Calculated properties

[r²SCAN on HSE06 geometries] monoclinic HfO2 in No. 14, Al incorporated on the Hf sublattice next to Lu incorporated on the Hf sublattice (Al_Hf–Lu_Hf), charge -1, spin 1/2, about C1 symmetry, nucleus: O with 1 Al at 1.89 Å, 1 Hf at 2.14 Å and 1 Lu at 2.57 Å, with the most spin (remark: this charge is never the stable one; in a test radical the isotropic part was over 25% off the all-electron value): isotropic ¹⁷O hyperfine coupling a = -82.4 MHz, axial ¹⁷O hyperfine coupling b (A∥ = a + 2b) = -83.1 MHz
[optB88-vdW//rev-vdW-DF2] Ti(CH3)2(ads) → Ti(CH2)(CH3)(ads) + H(ads) on C54-TiSi2(131) (Si/Ti termination, a < b < c) (remark: the same calculation in rev-vdW-DF2 missed its lab check; the barrier may be too low, as DFT didn't follow the whole path): activation barrier from the adsorbed reactant = 1.04 eV